First-principles data

gaseous WCl5(OEt)⁺, doublet, cation of: pentachloro(ethoxo)tungsten; ωB97X-D3(BJ) (remark: the ion is at best metastable); shortest W-Cl distance (center to ligand): 2.206 Å; longest W-Cl distance (center to ligand): 2.450 Å; W-O distance: 1.779 Å; smallest Cl-W-Cl angle: 62 degrees; largest Cl-W-Cl angle: 157 degrees; smallest Cl-W-O angle: 84 degrees
gaseous WCl5(OtBu); PBE0-D3(BJ); shortest W-Cl distance (centre to ligand): 2.296 Å; longest W-Cl distance (centre to ligand): 2.323 Å; W-O distance (centre to ligand): 1.788 Å; intrinsic atomic orbital charge on the central W: 1.48 e; Bader charge on the central W: 2.75 e
gaseous WCl2(OH)4; PBE0-D3(BJ); shortest W-Cl distance (centre to ligand): 2.369 Å; longest W-Cl distance (centre to ligand): 2.403 Å; shortest W-O distance (centre to ligand): 1.849 Å; longest W-O distance (centre to ligand): 1.869 Å; intrinsic atomic orbital charge on the central W: 1.92 e; Bader charge on the central W: 3.10 e
gaseous WCl5(NCMe), name: (acetonitrile)pentachlorotungsten; ωB97X-D3(BJ); shortest W-Cl distance (center to ligand): 2.249 Å; longest W-Cl distance (center to ligand): 2.318 Å; W-N distance: 2.214 Å; smallest Cl-W-Cl angle: 90 degrees; largest Cl-W-Cl angle: 176 degrees; smallest Cl-W-N angle: 81 degrees
gaseous WCl5(NHMe2)⁻, triplet, anion of: pentachloro(dimethylamine)tungsten; ωB97X-D3(BJ); shortest W-Cl distance (center to ligand): 2.316 Å; longest W-Cl distance (center to ligand): 2.399 Å; W-N distance: 2.293 Å; smallest Cl-W-Cl angle: 87 degrees; largest Cl-W-Cl angle: 175 degrees; smallest Cl-W-N angle: 79 degrees
gaseous WCl5(NCO)⁻, doublet, anion of: pentachloro(isocyanato)tungsten; ωB97X-D3(BJ); shortest W-Cl distance (center to ligand): 2.304 Å; longest W-Cl distance (center to ligand): 2.343 Å; W-N distance: 1.970 Å; smallest Cl-W-Cl angle: 90 degrees; largest Cl-W-Cl angle: 178 degrees; smallest Cl-W-N angle: 89 degrees
gaseous WCl5(NHMe)⁻, doublet, anion of: pentachloro(methylamido)tungsten; ωB97X-D3(BJ); shortest W-Cl distance (center to ligand): 2.339 Å; longest W-Cl distance (center to ligand): 2.402 Å; W-N distance: 1.926 Å; smallest Cl-W-Cl angle: 86 degrees; largest Cl-W-Cl angle: 176 degrees; smallest Cl-W-N angle: 86 degrees